Simulation summary

Crystal	Symmetry	Case	Theory	Calculated smallest direct gap [eV]
caesium hexafluorogermanate (Cs2GeF6)	Fm-3m, #225	-	HSE06@PBE	8.727
lanthanum yttriate (LaYO3)	P3m1, #156	-	HSE06@PBE	6.224
OsGe	P213	on the lattice of OsSi	hybrid DFT (HSE06)	0.905
In6Se5S	Cm, #8	-	r2SCAN+D4	0.786
cubic zirconium oxide sulfide	-	+0.75% biaxial strain in the (001) plane	HSE06@PBE	4.483
AlNbO4	P-4m2	at 8 GPa	optB88-vdW	2.280
In2GaAlN4	Pc, #7	-1.6% biaxial strain in the (001) plane	DFT (LDA)	1.031
ZnSnO2	P4mm, #99	-	PBEsol+D3	1.522